According to DFT-r2SCAN, an O atom (bonded to 1 In and 2 Ga at 1.81 to 2.13 Å) in amorphous InGaZnO4 (cooled at 270 K/ps) (defect-free, quenched sample 1) (remark: such values missed their lab check; a learned potential made the glass) has a ¹⁷O quadrupolar coupling constant C_Q of 5.68 MHz and a quadrupolar asymmetry parameter ηQ of 0.47.
At the harmonic transition-state theory on rev-vdW-DF2 level, BBB_ads → B2_ads + B_ads on aluminum-terminated theta-phase CuAl2(001) (remark: this method missed its lab check on barriers; the saddle has no imaginary mode on a rigid slab) shows a log10(kf/s⁻¹) at 200 °C of 5.2, a log10(kf/s⁻¹) at 300 °C of 6.6, a log10(kf/s⁻¹) at 400 °C of 7.5 and a log10 of the reverse reaction rate per site in s⁻¹ at unit coverages and 300 °C of 8.5.
At the r2SCAN+rVV10 level, the reaction Si-N + H2O → Si-OH + H-N of one molecule with one Si-N bond in Si4O5N2 (amorphous) (at one 1.76 Å bond picked as typical, with the attacked Si bonded to 3 O and 1 N, and the leaving N to 3 Si at angles of 111° and 119° to the bond, in the product) (remark: a learned potential made the glass) shows a r(Si_attacked–N_leaving) of 3.55 Å, a distance between the attacked Si and the O of the molecule of 1.61 Å, a distance between the O of the molecule and the transferred H of 3.02 Å and an interatomic distance between the departing N and the migrating H of 1.02 Å.
At the transition-state theory on optB88-vdW//r2SCAN+rVV10 level, the reaction O-H* + HfCp2Me2 → O-Hf(C5H5)2Me* + CH4 (HfCp2Me2 = bis(cyclopentadienyl)dimethylhafnium) on β-Si3N4(0001) slab carrying 6.0 OH and 6.0 NH surface groups per nm² (supercell area 1.50 nm², p_gas = 10 Pa) (remark: r2SCAN+rVV10 missed its lab check on sticking probabilities; the slab has a lower form) shows a log10 of the site-normalised net rate (s⁻¹) at 150 °C, parallel reactions not considered of 3.0, a log10 of the site-normalised net rate (s⁻¹) at 250 °C, parallel reactions not considered of 2.1, a log10 of the site-normalised net rate (s⁻¹) at 350 °C, parallel reactions not considered of 1.5 and a log10 of the site-normalised net rate (s⁻¹) at 450 °C, parallel reactions not considered of 1.1.
According to DFT-r2SCAN, a Zn atom (bonded to 4 O; 3.38 Å from the defect) at an O vacancy holding one H (charge +1; as H on metal; the missing O was bonded to 1 In and 2 Ga; nearest metals Ga at 1.7 Å, Ga at 1.9 Å, In at 2.2 Å, Ga at 3.4 Å and In at 3.4 Å) in amorphous phase of In-Ga-Zn-O with 1:4:1 cation stoichiometry (remark: not checked against measurements; a learned potential made the glass; without the cell's charged background, about 0.2 eV higher per unit of positive charge; with the core hole its sign may differ) has an initial-state Zn 1s core-level shift (CLS) from the mean Zn binding energy in the defect-free film of 0.37 eV and an initial-state zinc 1s core-electron binding energy minus that of the same atom without the defect of -0.02 eV.
According to harmonic transition-state theory on RPBE//rev-vdW-DF2, the reaction CuO(cod)* → Cu(cod)* + O* on Cu(111) (cod: 1,5-cyclooctadiene) (remark: the saddle has no imaginary mode on a rigid slab) has a log10(kf/s⁻¹) at 200 °C of 11.6, a log10(kf/s⁻¹) at 300 °C of 11.7, a log10(kf/s⁻¹) at 400 °C of 11.8 and a log10 of the reverse reaction rate per site in s⁻¹ at unit coverages and 300 °C of 12.3.
According to rev-vdW-DF2, the dissociation of adsorbed CH3C(NH)NH2 into adsorbed CH3C(N)NH2 and H on the Al/Co-terminated CoAl(110) surface has a TS N···H distance (bond cleavage) of 1.35 Å, a rigid-slab imaginary frequency at the first-order saddle point, given as a positive number of 975 1/cm, a total net Bader charge of the adsorbed species in the TS geometry of -1.04 e and a zero-point energy correction to the forward activation energy of -0.19 eV.
At the rev-vdW-DF2 level, the dissociation of adsorbed CH3CHCH2 into adsorbed CH3CHCH and H on the Co/Si-terminated CoSi2(110) surface (remark: not checked against measurements) shows a reaction energy relative to isolated adsorbed species, without coadsorbate interactions of 0.18 eV.
According to TASK, a Ga dangling bond (backed by three N) with Si in place of the Ga near the interface of SiO2 on the polar faces of Al0.25Ga0.75N (0.6 Å into the Al0.25Ga0.75N from interface 1, the metal face, (0001), of Al0.25Ga0.75N against SiO2) (remark: one site in one model; one charge is only metastable; the defect moves or rebonds away from this site; the same calculation in HSE06 missed its lab check) has an E(0/-2) − EV, with EV of Al0.25Ga0.75N of 3.74 eV and an E(-1/-2) − EV, with EV of Al0.25Ga0.75N of 3.86 eV.
According to rev-vdW-DF2, CH2CC adsorbed on the Mo (110) facet has a d_min(C–Mo), adsorbate C to surface Mo of 2.03 Å, a d_max(C-C) within the adsorbate of 1.43 Å and a r(C–H) within the adsorbate of 1.09 Å.
At the DFT-PBEsol level, the polar Pca2₁ phase of HfO2 with 6.25 cat.% Gd and 6.25 cat.% Ta (no applied stress, one quasirandom Hf28Gd2Ta2O64 supercell, single-domain homogeneous reversal by way of the T phase (P4_2/nmc)) (remark: the same calculation in r2SCAN+rVV10 missed its lab check; real films switch at far lower fields) shows an Ec,int from the path's maximum slope, forward direction of 15.5 MV/cm and an intrinsic coercive field from max. dE/dP along the path, backward switching of 16.2 MV/cm.
According to transition-state theory on ωB97M-V//r2SCAN+rVV10, the reaction O-H* + HfI4 → O-HfI3* + HI on methylated a-SiO2 slab modeling SiOCH, bearing 2.8 Si-CH3 groups and 1.4 OH groups per nm² (supercell area 1.45 nm², p_gas = 10 Pa) (remark: not checked against measurements; one patch of a glass that a learned potential made; the slab may have a lower form) has a −kB d ln k_des/d(1/T) of the gaseous product at 250 °C of 0.34 eV and a lg(k_des/s⁻¹) for gaseous product desorption, T = 250 °C of 10.6.